{"formula": "charge-neutral 180° domain wall in single-layer PbGeSe2 of the SnS type, Ge and Se above and Pb and Se below", "case": "domain period of 10 cells (two walls), walls started on rows of upper-side metal atoms", "xc": "DFT (PBEsol)", "remark": "not checked against measurements; the wall may be at a saddle, and functionals differ widely", "wall energy (negative if stripes are preferred) [meV/Å]": 37.79, "wall width (from the steepest gradient between rows) [Å]": 6.4, "peak polar displacement between the walls as a share of the uniform layer's": 1.11}